BKS (force field) gives a (010)-oriented surface of silica [Pna21] (7.1-Å-thick slab) (remark: doubtful) a surface energy of 2.80 J/m². In the lab, SiO2 (phase not stated) shows a mean surface energy of 0.287 J/m² (surface free energy in vacuo). LDA predicts that a freestanding sheet of Bi2Te2Se [R-3m] (3 monolayers) has a theoretical smallest direct gap of 0.324 eV. Experiment gives bulk Bi2Te2Se (R-3m) a band gap of 0.3 eV. r²SCAN predicts that the (11-20) surface of HfTaN2 [P-6m2] (6.0 Å film) has a density of states within about 0.2 eV of the Fermi level of 0.365 states/eV per atom. PBEsol predicts that a neutral native Se interstitial in B1 barium selenide (32-atom supercell, Ba-rich conditions) has a formation energy of 5.42 eV. PBE gives a neutral Sb-on-Te antisite (site 1 of 4) in SnGeSb4Te8 [P-1] (pure-element reservoirs, 28-atom supercell) (remark: doubtful: it includes the strain energy of another functional's geometry) a formation energy of -0.20 eV. PBEsol predicts that a Cu-for-Co substitution in Co3NiSi8 [Pm-3m] (1/6 substitution) has a density of states within about 0.4 eV of the Fermi level of 0.200 states/eV per atom. PET-OMat-S (machine-learned potential) gives the (100) surface of SrCaTi2O6 [I-42m] (8.1 Å film) a surface energy of 0.87 J/m². PBE predicts that the (001) surface of Ti2GeSi3 [P2/c] (4.3 Å film) (remark: doubtful: it includes the strain energy of another functional's geometry) has a surface energy of 1.65 J/m². PBEsol gives a (110)-oriented surface of Sc3InAlN5 [I4mm] (4.5-Å-thick slab) an electron affinity of 3.13 eV. r²SCAN gives GaAlP2 [P3m1] a formation energy of -0.63 eV per atom. optB88-vdW gives TiAl3O6 [R3] (remark: doubtful: it includes the strain energy of another functional's geometry) a formation energy of -3.37 eV per atom. PET-OMat-S (machine-learned potential) predicts that a (11-20)-oriented surface of PdInSn2 [P-3m1] (6.7-Å-thick slab) has a surface energy of 0.51 J/m². PBEsol predicts that TiSiO4 [Pmc21] has a static dielectric constant of 5.2. Experimentally, Ti0.5Si0.5O2 (alloy) has a static permittivity of 23 (sol-gel film calcined at 600 C, 0.5 kHz to 13 MHz, approximate). r²SCAN predicts that TiGeSi2O8 [C2] has a mean electronic relative permittivity of 2.567 and a long-wavelength refractive index (mean over directions) of 1.602. r2SCAN+rVV10 gives the (010) surface of ScVB2 [P21/m] (6.1 Å film) (remark: doubtful: it includes the strain energy of another functional's geometry) a surface energy of 2.91 J/m². PBE predicts that a neutral S-on-P antisite in NbPS [Immm] (supercell of 30 atoms) has a mean outward shift of the defect site's first shell of neighbours of 0.031 Å and a largest shift of a host atom of 0.111 Å. PBE gives a (11-20)-oriented surface of Ag2ClBr [R-3m] (6.1-Å-thick slab) an electron affinity of 4.82 eV. PBE predicts that a N-for-C substitution (site 4 of 4) in GeSi3C4 [P3m1] (1/16 substitution) has a substitution energy of 0.20 eV. rev-vdW-DF2 predicts that tetragonal strontium disilicide has a density of states within about 0.2 eV of the Fermi level of 0.291 states/eV per atom. PBE predicts that a (10-10)-oriented surface of C14 HfAl2 [P63/mmc] (4.5-Å-thick slab) has a surface energy of 1.66 J/m². PBEsol gives a neutral Li-on-In antisite in LiIn [Pm-3m] (supercell of 32 atoms) a density of states within about 0.4 eV of the Fermi level of 0.317 states/eV per atom. PBE predicts that a Se-for-S substitution in Ag4HfS4 [I-42m] (1/16 substitution) has a lattice constant a of 6.129 Å, a lattice constant c of 11.42 Å, a mean distance from the doped site to its 5 nearest neighbours of 2.668 Å and a change in volume per atom of 0.796 %. PBE predicts that a (11-20)-oriented surface of SnGeSTe [R3m] (6.2-Å-thick slab) has an electron affinity of 4.05 eV. LDA predicts that a freestanding sheet of CuSnO2 [P4mm] (3 monolayers) (remark: doubtful) has a cleavage energy of 0.52 J/m². MACE-MPA-0 (machine-learned potential) gives a neutral S monovacancy in a sheet of molybdenum disulfide (36-atom supercell, Mo-rich conditions) a formation energy of 1.17 eV. HSE06 predicts that a (010)-oriented surface of sinoite (disilicon dinitride oxide) (8.3-Å-thick slab) has a theoretical band gap of 4.47 eV. PET-OMAD-S (machine-learned potential) gives Ga2Al3Sb5 [C2] a formation energy of -0.12 eV per atom. PBE+D3(BJ) predicts that a (001)-oriented surface of copper diphosphide [P21/c] (13.9-Å-thick slab) has a theoretical smallest direct gap of 0.294 eV. vdW-DF-cx predicts that a (010)-oriented surface of wolframite-type zinc tungstate (11.6-Å-thick slab) has a surface energy of 0.66 J/m². PBE predicts that the (0001) surface of GaP [R-3m] (6.4 Å film) has a mean distance to the nearest neighbour of 2.277 Å, a distance between the film's outermost nuclei of 5.963 Å and a shortest distance between two atoms of 2.277 Å. PBEsol gives a Pt-for-Fe substitution (site 2 of 3) in Fe5Co2Ni3 [P2/m] (10% Pt-doped) a density of states within about 0.4 eV of the Fermi level of 0.975 states/eV per atom, a spin polarisation near the Fermi level of -30.43 %, a net spin moment of the cell of 32.87 μB and a largest spin moment on one atom of 2.629 μB. PET-OMat-S (machine-learned potential) predicts that Pt6NiIrSi8 [Cm] has a bulk modulus of 180 GPa.